DFT results

At the HSE06 (relaxed in HSE06) level, substitutional Cl at the O site in a-InGaZnO with In:Ga:Zn = 1:3:6 (at an O site originally bonded to Ga at 1.82 Å, Ga at 1.83 Å, Zn at 1.98 Å, Fermi level at the conduction band minimum, against ½Cl2 and ½O2) (remark: a learned potential made the glass; not checked against measurements; one site in one model) shows an E^f (q = +1) of 3.10 eV.
According to PBEsol ΔSCF on r2SCAN+rVV10 geometries, a C atom (in C8H21HfO4; bonded to 3 H and C; C-C 1.51 Å; one of 2 alike) of reacted Hf(OEt)4 (turned into C8H21HfO4 (with H from the slab, on O)) on (101) surface of α-cristobalite SiO2 with a single-silanol density of 4.9 nm⁻² (coverage 0.61 per nm²) (remark: not checked against measurements; other products may be lower) has a core-level C 1s binding-energy shift (relative to C bonded to 3 H and C in gaseous Hf(OEt)4) of -0.07 eV.
According to PBE0-D3(BJ)//ωB97X-D3(BJ), the product complex of the gas-phase reaction Mo(N(CH3)2)4 + SiH3OH → Mo(N(CH3)2)3(OSiH3) + HN(CH3)2 (singlet; second reactant: a molecular model of a lone silanol, in its smallest model; surface modeled: silica) (remark: not checked against measurements) has a H − H(separated reactants) at 298 K of -53.2 kJ/mol.
According to r2SCAN meta-GGA, interstitial O near the a-SiO2/a-InGaZnO4 interface (1.1 Å into the amorphous InGaZnO4 from interface 2, bonded to 3 In at charge +2, bonded to 1 Ga + 2 Zn at charge -2, Fermi level at the VBM of amorphous InGaZnO4, against O2 molecules) (remark: one site in one model; the defect moves or rebonds away from this site; not checked against measurements) has a defect formation energy E_f for q = +1 of 0.38 eV and a defect formation energy E_f for q = 0 of 0.66 eV.
According to PBEsol ΔSCF on r2SCAN+rVV10 geometries, an F atom (bonded to Ru of the surface) of adsorbed atomic F on Ru(0001)-(2×2) with 0.25 ML of O in hcp sites (coverage 0.99 per nm²) (remark: its lab check passed, but had no case like this) has an EB(F 1s) (EF = 0, calibrated to one experimental line) of 682.17 eV.
At the r2SCAN molecular dynamics level, the Si recoil in Si (Fd-3m) (bonded to 4 Si, 144-atom cell at 0 K, kicked along [-0.46 -1 -0.53], 60° from pointing at a bonded neighbour, on a line that passes 0.8 Å from the Si atom 4.4 Å ahead, one trajectory after a recoil of 13.1 eV) shows an excess potential energy over the defect-free crystal at t = 37.62 fs of 8.92 eV and an excess potential energy over the defect-free crystal at t = 55.17 fs of 9.54 eV.
According to RPBE ΔSCF on r2SCAN+rVV10 geometries, an N atom (in C4H12N2Si; bonded to 2 C and Si) of reacted SiH2(NMe2)2 (split into C4H12N2Si (on Rh) and 2 × H (on Rh)) on bare Rh(111) slab (coverage 1.01 per nm²) (remark: not checked against measurements; other products may be lower) has a core-level N 1s binding-energy shift (relative to N bonded to 2 C and Si in gaseous SiH2(NMe2)2, after adding the adsorbate-free surface's work function) of -0.58 eV.
At the r2SCAN meta-GGA level, Cu (Fm-3m) (in shear on (001) along [100], other stresses relaxed) shows a shortest interatomic distance d(Cu–Cu) at the highest stress for pairs that were neighbours before straining of 2.46 Å and a longest Cu–Cu bond length at peak stress (bonds as defined in the unstrained crystal) of 2.74 Å.